Simulation summary

Formula & Symmetry & System & Method & Remark & Result \\
\hline
CHCNH2 adsorbed on Ni/Si-terminated NiSi(111) & - & - & optB88-vdW//rev-vdW-DF2 & the same calculation in rev-vdW-DF2 missed its lab check & surface binding energy of the adsorbate, E_b (negative if bound) -3.15 eV; E_form (ref. CH4(g), NH3(g), H2(g)) 1.88 eV \\
monoclinic Al7BN8 & #8 & B-site Zr (Zr_{B}), an ordered alloy & r2SCAN with HSE06 band edges & less sure for a partly filled d or f shell; a charge may not be stable; the carriers may be the host's own; the host's gap may be too narrow; this method missed its lab check & ε(0/-1) − E_v 5.04 eV; E_c − ε(0/-1) 0.05 eV \\
tetragonal TiSrO3 & - & oxygen–titanium divacancy (Va_{O}–Va_{Ti}), charge -1, spin 1/2, on the O site with 4 Sr and 2 Ti at a mean 2.49 Å, about C1 symmetry, nucleus: Sr with 11 O at 2.49 to 2.92 Å, 2.49 Å from the atom with the most spin & DD-PBE0 on HSE06 geometries & this charge is never the stable one; some of the distortion may be the host's own & C_Q(⁸⁷Sr) -25.8 MHz; spin density integrated over the atom's Voronoi cell -0.004 electrons \\
dissociation of AlH3(PH3)⁺ into AlH3 and PH3⁺ in the gas phase & - & - & ωB97M-V//ωB97X-D3(BJ) & not checked against measurements & dissociation energy (T = 0 K) 1.28 eV \\
the aqueous half-reaction [Ti(OH)(H2O)5]³⁺ + e⁻ ⇌ [Ti(OH)(H2O)5]²⁺ & - & - & ωB97M-V/SMD//B3LYP-D4 with no outer waters and a literature proton hydration energy & this method missed its lab check; the method's mean absolute error on like measurements is 0.49 V & standard-state reduction potential referenced to SHE 1.45 V \\
Cu2O(100) with 5.6 bridging OH per 100 Å² (model for the native oxide on copper) & - & reaction O-H* + MoCl5 → O-MoCl4* + HCl at a full inhibitor layer of (dimethylamino)trimethylsilane (bound by SiMe3(NMe2) + H* → SiC3H9* + C2H7N; 2.8 per nm²), less one molecule per cell,, 1.43 nm² cell, gas at 10 Pa & transition-state theory on HSE06-D3(BJ)//r2SCAN+rVV10 & not checked against measurements; its electronic state is in doubt; with estimated vibrations & log10 of the net turnover frequency in s⁻¹ at 250 °C, neglecting competing reactions 3.1; log10 of the net turnover frequency in s⁻¹ at 400 °C, neglecting competing reactions 4.1; log10 of the net turnover frequency in s⁻¹ at 550 °C, neglecting competing reactions 4.0 \\
tetragonal P42/nmc ZrO2 with Bi substituting 12.5% of the cation sites and charge-compensating vacancies on 3.12% of the O sites & - & stress-free, one quasi-random Zr28Bi4O62 cell & r2SCAN+rVV10 & - & cell volume per cation 34.49 Å3 \\
amorphous InGaZnO4 bearing 6.9 OH groups per square nanometer & - & Cl atom (bonded to Hf; accepting an H bond from O; Cl-Hf 2.54 Å; one of 3 alike) of intact adsorbed HfCl4, coverage 0.86 per nm² & r2SCAN+rVV10 & one small patch, and a learned potential made the glass; the surface is metastable, as it has a lower form; a bond of the surface opens & H···acceptor distance of the hydrogen bond accepted from O 2.50 Å; height above the topmost non-hydrogen atom of the adsorbate-free surface -1.3 Å \\